First-principles data

- TiNb2Ni3Cu3Al3 (Imm2, #44): MACE-MPA-0 (machine-learned potential) formation enthalpy -0.35 eV atom⁻¹
- BaSrBiAt (R3m), (11-20) surface, 7.5 Å film: HSE06 hybrid DFT specific surface energy 0.50 J m-2
- γ-TiAl (P4/mmm, #123), Ta atom occupying a Ti lattice site (TaTi), 1/16 substitution: r2SCAN+SOC (remark: doubtful: it includes the strain energy of another functional's geometry) ΔE_sub 0.25 eV
- Ta2Fe3Ga (P63/mmc, #194), (10-10) surface, film thickness 12.5 Å: HSEsol magnetic moment per atom 1.19 μ_B/atom